First-principles data

| formula | symmetry | method | maximum distance from Sr to its first-shell neighbors [Å] |
|---|---|---|---|
| orthorhombic SrSnO3 | Pnma | PBE | 2.885 |
| SrHfMo2P6 | Pma2, no. 28 | PBEsol | 3.290 |